Q: What does HSE06 on r2SCAN+rVV10 geometries give for a c-ZrO2 (100) slab in vacuum (Fm-3m, 6 cation layers) (after adsorption of 1 H2O per 26 Å² on each of the two surfaces) (remark: the same calculation in r2SCAN+rVV10 missed its lab check; the film left that phase as it relaxed, and what it became depends on the search; the bare film was held to its symmetry)?
A: The energy change from the bare film (per H2O taken up, negative if favorable) is -3.624 eV.

Task: estimate the r2SCAN+rVV10 result for a free-standing (001) film of 6 cation layers cut from antipolar orthorhombic (Pbca) HfO2 (indexed on a 10.0 × 5.2 × 5.0 Å cell, with 2 H2O taken up on each face per 52 Å² cell) (remark: this method missed its lab check; the bare film is only metastable).
Answer: energy change from the bare film (per H2O taken up, negative if favorable) -1.955 eV

Q: What does PBEsol on r2SCAN+rVV10 geometries give for an unsupported (101) nanosheet comprising 8 cationic layers of orthorhombic Pca21-Hf0.5Zr0.5O2 (polarization along c, Hf and Zr on alternating planes, (1×2) surface cell of 74 Å² with 1 OH⁻ bound to the positive side and 1 H⁺ to the negative side) (remark: not checked against measurements; includes the effect of the field from its faces' net charge; the bare film is only metastable)?
A: The energy change from the bare film (per pair of charges put on the faces, taking up H2O, negative if favorable) is -3.327 eV.